Simulation summary

formula & system & functional & remark & energy of the 0/-1 transition level relative to the valence-band edge of GaN [eV] \\
\hline
substitutional Mg on the Ga site near the interface of Si$_3$N$_4$ on the polar faces of GaN & 0.9 Å inside GaN from interface 1, Si$_3$N$_4$/GaN on the (0001) Ga face & TASK & one site in one model; the same calculation in HSE06 missed its lab check & 0.44 \\